DFT results

| crystal | symmetry | case | functional | result | measured |
|---|---|---|---|---|---|
| β-NaVO3 | Pnma | - | r2SCAN | crystal density 2.97 g/cc; decomposition energy (negative if stable) 9 meV per atom; atomisation energy per atom 5.34 eV/atom | density = 2.92 g/cm³ (β, metamunirite, calculated from unit cell, X-ray) |
| monoclinic AlNbO4 | C2/m | metal: Li, role: cathode | r2SCAN | mean discharge potential against lithium with a lower cut-off of 1.5 V 1.88 V; capacity for lithium uptake on discharge to 1.5 V 292 mAh/g; volume expansion on discharge to 1.5 V vs. Li metal -1 % | - |
| Ca3MgO4 (calcium magnesium oxide) | Cmmm | Cr dopant on a Mg site | the study of a defect in HSE06 (with r²SCAN's lattice and size correction) | donor level below the CBM (HSE06) 2.18 eV; defect acceptor charge transition level (CTL) relative to EV from the HSE06 hybrid functional 4.95 eV; deepest defect transition level measured from the nearer of the VBM and CBM (HSE06) 2.18 eV | - |
| intermetallic Ag4Zn3Al2 | P-1 | Se interstitial defect | r2SCAN | ΔV_rel(Se_i) 38.7 Å³; ΔM_tot of the cell on adding one Se atom 0.00 μB | - |
| pyrochlore Er2Sn2O7 | - | neutral O monovacancy, μ_O at the O-rich limit | r2SCAN | ΔEf 4.03 eV | - |
| CuAl | Pm-3m | (210) surface | r2SCAN | work function φ 4.53 eV | - |
| Sb8Se9S3 | P-1 | - | r²SCAN+rVV10 | mean atomic volume 27.2 Å3/atom | - |
| Zr2TiN | C2221 | - | r2SCAN | formation energy -1.01 eV/atom | - |
| Sr2Mg(BO3)2 | C2/m | - | r2SCAN | crystal density 4.23 g/cc; decomposition energy (negative if stable) -27 meV per atom; atomisation energy per atom 6.21 eV/atom | - |
| Li2Ga3SbO8 | P4332 | (2 1 1) slab | r2SCAN | surface energy γ 1.41 J m-2 | - |
| ScGe2 | Cmcm | (131) surface | r2SCAN | work function φ 4.06 eV | - |
| intermetallic Ba5Zn6 | Cmmm | - | revTPSS | mean atomic volume 32.2 Å3/atom | - |